| Formula | Symmetry | System | Theory | Remark | Result | experiment |
|---|---|---|---|---|---|---|
| ordered AlAs0.5Sb0.5 | No. 160 | in the Ga2AsSb lattice | HSE06 | - | calculated lowest direct bandgap 1.397 eV | - |
| CoCu4Al7 | No. 35 | - | r2SCAN | - | electronic DOS in a window of about ±0.4 eV centered on the Fermi energy 0.370 states/eV per atom | - |
| α-niobium dioxide | No. 88 | (001) in-plane biaxial strain of -0.5% | HSE06 | - | calculated energy band gap 1.51 eV | unstrained NbO2 (I41/a): band gap 0.88 eV |
| RhCo3Ni2 | No. 38 | (001) in-plane biaxial strain of +2.4% | PBEsol | doubtful | energy relative to the unstrained structure 15.03 meV/atom | - |